Computed values

Calculations on CuScPCl in #160 with PBE+D3(BJ) yield a net spin moment of 0.11 μB/atom.
With HSE06, we obtain for rock-salt chromium(III) nitride in #225 (remark: not the ground state) a net spin moment of 1.49 μB/atom.
With r2SCAN, we obtain for K<sub>2</sub>MnV<sub>4</sub>O<sub>13</sub> in #107 a net spin moment of 0.15 μB/atom.
With PBE+U, we obtain for SrGeCrNbO6 in F-43m (on the lattice of SrSnCrNbO6) a net spin moment of 0.30 μB/atom.
With PBE+U, we obtain for Co3Bi4O6F6 in P1 a net spin moment of 0.16 μB/atom.
With MS2, we obtain for L10 AuNi a net spin moment of 0.40 μB/atom.
Calculations on cubic lanthanum cobaltate in #221 (at a pressure of 5 GPa) with PBEsol (remark: doubtful) yield a net spin moment of 0.30 μB/atom. In experiments on LaCoO3 (phase not stated), the saturation moment per atom is 0.14 μB (epitaxial film under tensile strain).
With PBEsol, we obtain for MnCuB<sub>8</sub> in #12 (at a pressure of 1.5 GPa) a net spin moment of 0.05 μB/atom.
With PBE, we obtain for MnCdSn2O6 in R3 a net spin moment of 0.50 μB/atom.
Calculations on Sb2TaVO8 in P-1 with r2SCAN yield a net spin moment of 0.00 μB/atom.
Calculations on GdOs<sub>3</sub>Pb<sub>2</sub> in #191 (at a pressure of 3 GPa) with r2SCAN yield a net spin moment of 1.52 μB/atom.
With PBE, we obtain for Y<sub>5</sub>Ni<sub>5</sub>Ga in #63 a net spin moment of 0.00 μB/atom.
Calculations on a two-dimensional structure of vanadium(IV) sulfide (biaxially strained in plane by +1%) with r2SCAN yield a net spin moment of 0.33 μB/atom.
With rev-vdW-DF2, we obtain for MnSnN<sub>2</sub> in #156 (+1.5% biaxial strain in (0001), no Poisson relaxation) a net spin moment of 0.62 μB/atom.
With PBE, we obtain for monoclinic YMn2O4 in C2/c (under biaxial strain of +2% in the (001) plane) (remark: not the ground state) a net spin moment of 1.29 μB/atom.
With optB88-vdW, we obtain for BaNbMnP<sub>2</sub> in #119 a net spin moment of 0.34 μB/atom.